PW91 predicts that Fe3Si (space group Fm-3m) has a N(E) within ~0.2 eV of E_F of 0.763 states/eV per atom, a Fermi-surface average of v_F of 2.562 10⁵ m/s, a spin polarization around the Fermi energy of -9.66 % and a maximum site-projected spin moment of 2.540 μB. Experiment gives Fe3Si (Fm-3m) an ordered moment of 2.23 μB (DO3, for Fe, D site, 8 nearest Fe neighbours, neutron diffraction). DFT-r2SCAN predicts that a (010)-oriented surface of GePb3Sn2 (space group Imm2) (20.9 Å film) has a N(E) within ~0.2 eV of E_F of 0.205 states/eV per atom. DFT-PBE predicts that the (110) surface of Fe2CoPd (space group P4/mmm) (5.8 Å film) has a N(E) within ~0.2 eV of E_F of 0.697 states/eV per atom and a spin polarization around the Fermi energy of -59.22 %. WC predicts that Cu2Sb (dicopper antimonide) (space group P4/nmm) has a N(E) within ~0.2 eV of E_F of 0.320 states/eV per atom. DFT (LDA) predicts that a (110)-oriented surface of cubic titanium monocarbide (9.2 Å film) has a N(E) within ~0.2 eV of E_F of 0.389 states/eV per atom. PBE+D3 gives Ge2SiSn (space group R3m) a N(E) within ~0.2 eV of E_F of 0.046 states/eV per atom. DFT-r2SCAN gives a (11-20)-oriented surface of CSi3 (space group P3m1) (5.1 Å film) a N(E) within ~0.2 eV of E_F of 0.108 states/eV per atom. DFT-PBE gives a (110)-oriented surface of bcc iron (space group Im-3m) (6.0 Å film) a N(E) within ~0.2 eV of E_F of 1.029 states/eV per atom and a maximum site-projected spin moment of 2.666 μB. DFT-PBE gives a (11-20)-oriented surface of AlAsInSb (space group R3m) (5.9 Å film) a N(E) within ~0.2 eV of E_F of 0.352 states/eV per atom. DFT-r2SCAN gives the (11-20) surface of LaY (space group R3m) (3.7 Å film) a N(E) within ~0.2 eV of E_F of 2.316 states/eV per atom. DFT-PBE gives Ge2NbSi2Ti (space group C2) a N(E) within ~0.2 eV of E_F of 0.295 states/eV per atom. DFT (LDA) predicts that a (10-10)-oriented surface of CNZr2 (space group R-3m) (3.8 Å film) has a N(E) within ~0.2 eV of E_F of 0.415 states/eV per atom. DFT-PBEsol gives a (111)-oriented surface of AuBi2 (space group Fm-3m) (8.2 Å film) a N(E) within ~0.2 eV of E_F of 0.444 states/eV per atom. DFT-PBEsol predicts that a (111)-oriented surface of Au3Zn (space group Pm-3m) (7.0 Å film) (remark: doubtful: the k-mesh, or the interpolation on it, may be too coarse) has a N(E) within ~0.2 eV of E_F of 0.343 states/eV per atom. DFT-PBE gives a (001)-oriented surface of AsCuMg (space group P4/nmm) (19.0 Å film) a N(E) within ~0.2 eV of E_F of 0.084 states/eV per atom. DFT-PBE gives a (001)-oriented surface of α-molybdenum disilicide (space group I4/mmm) (11.8 Å film) a N(E) within ~0.2 eV of E_F of 0.355 states/eV per atom. DFT-PBE gives AlHf2Ni2 (space group P4/mbm) a N(E) within ~0.2 eV of E_F of 0.665 states/eV per atom. DFT-PBEsol predicts that D022 NbPd3 (space group I4/mmm) has a N(E) within ~0.2 eV of E_F of 0.464 states/eV per atom and a Fermi-surface average of v_F of 4.589 10⁵ m/s. DFT-PBE gives a thin (001)-oriented layer of Al2GaTi3 (about 14 Å thick ({101} on the underlying tetragonal axes), with Sn for the outermost Al) a N(E) within ~0.2 eV of E_F of 0.875 states/eV per atom. DFT (LDA) gives a (10-10)-oriented surface of MnNb (space group R-3m) (5.2 Å film) (remark: doubtful) a N(E) within ~0.2 eV of E_F of 1.264 states/eV per atom. DFT (LDA) gives the (11-20) surface of HfWN2 (space group P-6m2) (3.7 Å film) a N(E) within ~0.2 eV of E_F of 0.595 states/eV per atom. PBE+D3(BJ) predicts that NbS3SeW (space group Cm) has a N(E) within ~0.2 eV of E_F of 0.449 states/eV per atom. DFT-PBE predicts that FeSb2 (iron diantimonide) (space group Pnnm) has a N(E) within ~0.2 eV of E_F of 0.793 states/eV per atom, a spin polarization around the Fermi energy of -66.04 % and a maximum site-projected spin moment of 1.095 μB. DFT-PBE gives a thin (110)-oriented layer of HfC (hafnium monocarbide) (about 10 Å thick) a N(E) within ~0.2 eV of E_F of 0.305 states/eV per atom.